With vdW-DF2, we obtain for HfCp(NMe2)3 adsorbed on bare θ-TaN(0001), ending in Ta (coverage 1.12 per nm², intact) (remark: the surface is metastable, as it has a lower form) a shortest N(adsorbate)-Ta(surface) bond length of 2.41 Å.